First-principles data

C5H11O6P (P-1) by r²SCAN+rVV10 -> hole mass mh at 9 degrees from [1−11] 3.1 m0, hole mass mh at 29 degrees from [110] 3.3 m0, hole mass mh at 23 degrees from [1−1−1] 8.7 m0
SrTa2S6 (C2/m) by r²SCAN+rVV10 -> hole mass 18° off the bc-plane normal 0.65 m0, valence-band hole effective mass at an angle of 18° to c 0.84 m0, hole mass along the b-axis 0.89 m0
NpOCl4 (I4/m) by r²SCAN+rVV10 -> m* of holes parallel to the (001) plane 3.7 m0, hole eff. mass (c direction) 5.7 m0
RbLiTiS3 (C2/c) by DFT (r2SCAN) -> hole mass mh at 18 degrees from [101] 0.46 m0, hole mass mh at 16 degrees from [10−1] 1.1 m0, hole mass along the b-axis 17 m0
V2O3F3 (P1) by r²SCAN+U -> hole effective mass at 19° from the a axis 29 m0
BaTaVO6 (P3) by DFT (r2SCAN) -> m* of holes parallel to the (001) plane 2.4 m0, hole eff. mass (c direction) 2.8 m0
CsCeVS4 (P2_1/m) by r²SCAN+rVV10 -> m*h,a 0.67 m0, hole mass along the b-axis 17 m0
Ca2Cu3O5 (Immm) by DFT (r2SCAN) -> hole mass along the b-axis 0.85 m0, hole eff. mass (c direction) 0.90 m0, m*h,a 9.6 m0
Na2Mn(SO4)2 (C2/c) by r²SCAN+U -> m*h,a 3.5 m0, hole mass along the b-axis 44 m0
K2Ca4USi4O16 (P-1) by DFT (r2SCAN) -> m*h (∥ [1−10]) 0.93 m0, hole mass mh at 14 degrees from [110] 7.7 m0, effective hole mass along a direction tilted 14° from the normal to the a–b plane 11 m0
Mg2TaNi3Bi3 (Cc) by DFT (r2SCAN) -> hole mass along the b-axis 0.55 m0, hole mass mh at 10 degrees from [101] 0.60 m0, hole mass mh at 10 degrees from [10−1] 0.68 m0
CsRb2ZrCl8 (P2/m) by r²SCAN+rVV10 -> m*h,a 0.10 m0
CsTlPbF4 (I4mm) by DFT (r2SCAN) -> m* of holes parallel to the (001) plane 0.46 m0
Cs3AcU2S9 (P-3m1) by r²SCAN+rVV10 -> m* of holes parallel to the (001) plane 0.71 m0, hole eff. mass (c direction) 0.99 m0
Na2B2O4(OH)4·6H2O (P-1) by r²SCAN+rVV10 -> hole mass mh at 7 degrees from [01−1] 9.6 m0, hole mass mh at 9 degrees from [101] 22 m0, hole mass mh at 22 degrees from [1−10] 47 m0
Cs2RbAsO4 (Imm2) by DFT (r2SCAN) -> hole mass along the b-axis 4.9 m0, hole eff. mass (c direction) 16 m0, m*h,a 18 m0
Sr5V2N6 (C2/c) by DFT (r2SCAN) -> hole mass along the b-axis 1.9 m0, effective hole mass along a direction tilted 4° from the normal to the a–b plane 3.2 m0, hole effective mass at 4° from the a axis 5.5 m0
AcH(CN2) (Cmcm) by DFT (r2SCAN) -> m*h,a 0.98 m0, hole mass along the b-axis 1.8 m0, hole eff. mass (c direction) 2.3 m0
C2H6Br3InSe (Pnma) by r²SCAN+rVV10 -> hole eff. mass (c direction) 1.1 m0, hole mass along the b-axis 8.3 m0, m*h,a 18 m0
Rb2IrCl4F2 (C2/m) by r²SCAN+rVV10 -> hole mass along the b-axis 4.3 m0, hole effective mass at 12° from the a axis 4.8 m0, effective hole mass along a direction tilted 12° from the normal to the a–b plane 11 m0
LiTlMnI4 (I-4) by r²SCAN+U+rVV10 -> m* of holes parallel to the (001) plane 3.5 m0, hole eff. mass (c direction) 7.5 m0
Na2LiIrBr6 (R3) by r²SCAN+rVV10 -> m* of holes parallel to the (001) plane 3.6 m0, hole eff. mass (c direction) 4.1 m0
RbAuC2 (P4/mmm) by DFT (r2SCAN) -> m* of holes parallel to the (001) plane 3.8 m0, hole eff. mass (c direction) 0.30 m0
lanarkite (Pb2O(SO4)) by DFT (r2SCAN) -> hole eff. mass (c direction) 1.9 m0, hole mass along the b-axis 2.1 m0, effective hole mass mh along the reciprocal axis a* 7.2 m0
NaAg(NO2)2 (Fdd2) by DFT (r2SCAN) -> hole mass along the b-axis 3.8 m0, hole eff. mass (c direction) 4.7 m0, m*h,a 16 m0
BaMg2As2 (I4/mmm) by r²SCAN+rVV10 -> m* of holes parallel to the (001) plane 0.99 m0, hole eff. mass (c direction) 0.29 m0
VSe4Br (C2/c) by r²SCAN+rVV10 -> m*h,a 0.65 m0, hole effective mass perpendicular to the ab plane 2.1 m0, hole mass along the b-axis 2.7 m0
CuScTe2 (P-421m) by r²SCAN+rVV10 -> m* of holes parallel to the (001) plane 0.41 m0, hole eff. mass (c direction) 0.32 m0
Tl2MnCrF6 (I4/mmm) by r²SCAN+U -> hole eff. mass (c direction) 3.3 m0
Sr2LaTaO6 (C2/m) by DFT (r2SCAN) -> hole mass 4° off the bc-plane normal 2.3 m0, valence-band hole effective mass at an angle of 4° to c 3.8 m0, hole mass along the b-axis 6.7 m0
AgRu(SO4)2 (C2/m) by DFT (r2SCAN) -> effective hole mass mh along the reciprocal axis a* 5.6 m0, hole mass along the b-axis 8.2 m0, hole eff. mass (c direction) 35 m0
ordered Ba1.5Sr0.5Ge (Ibam) by DFT (r2SCAN) -> m*h,a 0.29 m0, hole eff. mass (c direction) 0.37 m0, hole mass along the b-axis 1.2 m0